Computed values

Calculations on zirconium orthogermanate in I-4m2 with DFT (PBEsol) (remark: doubtful) yield a hole mass (harmonic mean over directions) of 5.274 m_e. Calculations on Ac1 Ag1 O1 S1 in P4/nmm with DFT (PBEsol) yield a hole mass (harmonic mean over directions) of 0.470 m_e, a shear modulus (Hill average) of 38.76 GPa, a Young's modulus (Hill average) of 100.0 GPa, an elastic constant C11 of 156.2 GPa and an elastic constant C12 of 51.00 GPa. With DFT (PBEsol), we obtain for O5 Sb1 Ta1 in P4/nmm (remark: doubtful) a hole mass (harmonic mean over directions) of 1.919 m_e. Calculations on Bi2 Na1 O6 Y1 in R3 with r2SCAN meta-GGA yield a hole mass (harmonic mean over directions) of 1.421 m_e. With SCAN+rVV10, we obtain for Al2 As4 B1 Ga1 in R3m a hole mass (harmonic mean over directions) of 0.171 m_e. Calculations on Li1 S2 Y1 in P3m1 with v2-sregTM yield a hole mass (harmonic mean over directions) of 0.634 m_e. Calculations on Ag1 Br4 Cs5 in I4/mmm with DFT (PBEsol) yield a hole mass (harmonic mean over directions) of 0.595 m_e, a shear modulus (Hill average) of 5.08 GPa, a Young's modulus (Hill average) of 13.21 GPa, an elastic constant C11 of 17.62 GPa and an elastic constant C12 of 12.46 GPa. With DFT (PBEsol), we obtain for Rb3LaBr6 in R-3 (remark: doubtful) a hole mass (harmonic mean over directions) of 4.787 m_e. Calculations on Cs1 Sb1 Te2 in R3m with HSE06 hybrid DFT (remark: doubtful) yield a hole mass (harmonic mean over directions) of 1.338 m_e. Calculations on As4 Cd1 Mg4 Zn1 in Cm with r2SCAN meta-GGA yield a hole mass (harmonic mean over directions) of 0.387 m_e. With r²SCAN+rVV10, we obtain for Ge2S3Se in Pm a hole mass (harmonic mean over directions) of 0.497 m_e. With TASK, we obtain for Al2 Ga2 P3 Sb1 in Cm a hole mass (harmonic mean over directions) of 0.269 m_e. With AM05, we obtain for RbK2TaSe4 in I-42m a hole mass (harmonic mean over directions) of 1.394 m_e and a highest zone-centre vibration of the computed cell of 273.4 cm⁻¹. With DFT (PBEsol), we obtain for NaAgCaPbCl6 in R3 (remark: doubtful) a hole mass (harmonic mean over directions) of 6.051 m_e. Calculations on Pb4ZnSSe4 in R3m with r2SCAN meta-GGA yield a hole mass (harmonic mean over directions) of 0.654 m_e. Calculations on Na2Hf3ZrN6 in Cm with optB88-vdW (remark: doubtful) yield a hole mass (harmonic mean over directions) of 0.465 m_e. Calculations on Ba2 Br6 Ca1 in R-3m with SOGGA yield a hole mass (harmonic mean over directions) of 2.013 m_e. With r2SCAN meta-GGA, we obtain for Ga4 Mg1 P4 S1 in R3m a hole mass (harmonic mean over directions) of 0.293 m_e. With DFT-LDA, we obtain for Na2HOCl in P21/m (remark: doubtful) a hole mass (harmonic mean over directions) of 1.732 m_e. With r2SCAN meta-GGA, we obtain for CuAuAl2O4 in P-6m2 (1 + 1 superlattice) a hole mass (harmonic mean over directions) of 0.478 m_e and a highest zone-centre vibration of the computed cell of 829.4 cm⁻¹. Calculations on Br4 Cl2 Cs1 Li1 Zr1 in C2 with r2SCAN meta-GGA (remark: doubtful) yield a hole mass (harmonic mean over directions) of 7.074 m_e. Calculations on Pb3Mg2S3Se2 in R3m with DFT-LDA (remark: doubtful: the gap is so narrow that the bands may be inverted) yield a hole mass (harmonic mean over directions) of 0.207 m_e. With r²SCAN+rVV10, we obtain for Cr1 Ga1 S3 in Cmc2_1 a hole mass (harmonic mean over directions) of 1.759 m_e, a highest zone-centre vibration of the computed cell of 415.7 cm⁻¹ and a largest spin moment on one atom of 2.891 μB. With r²SCAN+D3(BJ), we obtain for Ga1 In3 S4 in R3m a hole mass (harmonic mean over directions) of 0.386 m_e.